Computed values

Task: estimate the hybrid DFT (HSE06) result for Cu2Al2Te3S (space group C2).
Answer: ΔE_f -0.6 eV/atom